First-principles data

According to r²SCAN, Au at the Mo/TiN coincidence phase boundary, (110) plane of Mo against the N-terminated (111) plane of TiN (substituting for Mo 2.9 Å from the interface plane, one solute atom per 0.98 nm², matched at 14:13 surface cells, rotated by 0.8°, TiN strained by 0.2% and -2.7%) (remark: not checked against measurements; an idealized interface, with no sites tried inside the TiN) has a ΔE_seg (bulk Mo substitutional reference, negative = exothermic segregation) of -0.79 eV.
At the r2SCAN+rVV10 level, the band of the O-H stretch of weakly hydrogen-bonded OH bonded to Si (2 modes per cell) at the reacting site after the step O-HfCl3* + O → O-HfOCl2* + Cl (earlier: HfCl4 binds at O-H and loses Cl as HCl) on α-cristobalite SiO2(101) with 4.9 single silanols per nm² (1.6 nm² cell) (remark: the product may have lower forms) shows an average bond length for the stretching mode of 0.965 Å, a Cartesian IFC between the bonded atoms in the bond direction of 48.7 eV/Å² and a H···O hydrogen-bond length of 2.52 Å.
At the HSE06 on r2SCAN geometries level, an O atom (bonded to 2 In and 1 Zn; 2.97 Å from the defect) at an O vacancy (charge 0; the missing O was bonded to 2 In and 1 Ga; nearest metals Ga at 1.4 Å, In at 2.0 Å, In at 2.0 Å, Ga at 3.1 Å and Zn at 3.1 Å) in underdense amorphous InGaZnO4 of density 4.75 g/cm³ (remark: such values missed their lab check; a learned potential made the glass) shows an electric quadrupole coupling constant C_Q of the O-17 nucleus of 5.11 MHz.
According to CCSD(T)//ωB97X-D3(BJ), the gas-phase DI channel e⁻ + ReO2Cl3 → 2e⁻ + ReOCl3⁺ + O (remark: not checked against measurements; some of this molecule's thresholds have a large triples correction) has a thermodynamic energy threshold E_thr at 0 K of 13.51 eV.
According to r²SCAN, the C_i-V_Al complex in Al-Zr compound Al3Zr (I4/mmm) (vacancy on the 4c Al site, D023 structure) has a relaxation volume in a 200-site supercell of 4.8 Å3, a shortest defect–Al distance of 1.97 Å, a d(C–vac) of 2.00 Å and a Q_Bader(C), defect atom of -2.83 e.
At the r²SCAN level, interstitial Cd in Nb4N3 (I4/mmm) (remark: not checked against measurements) shows an E_sol(Cd) vs. bulk Cd of 7.24 eV.
According to PBEsol ΔSCF on r2SCAN+rVV10 geometries, a C atom (in C2H6In; bonded to 3 H and In; one of 2 alike) of the adsorbed product of the step O-H* + InMe3 → O-InMe2* + CH4 on fully oxygen-covered TiN(111), with the O adatoms extending the N sublattice and a third of them carrying H (coverage 1.08 per nm²) (remark: not checked against measurements; an idealized termination; the product may have lower forms; the hole is probably overscreened in this small cell) has a C 1s CLS (ref.: C bonded to 3 H and In in InMe3 gas, WF of adsorbate-free surface added) of -1.49 eV.
According to HSE, Mo_i in α-Al2O3 (R-3c) (net spin 2 μB at charge +4 and 3 μB at charge +3) (remark: the same atoms are lower as another defect; an unsure charge correction; such barriers missed their lab check, and real ones can be far lower) has a hole capture barrier from Marcus theory (initial charge state +3) of 0.02 eV.